Computed values

Task: estimate the HSE06+D3(BJ) result for Ta$_{2}$CrS$_{6}$ (space group C2/m).
Answer: total magnetic moment per atom 0.3 μB/atom

Task: estimate the optB88-vdW result for B2 PdCu (space group Pm-3m).
Answer: DOS near E$_{F}$ (about ±0.4 eV) 1.112 states/eV per atom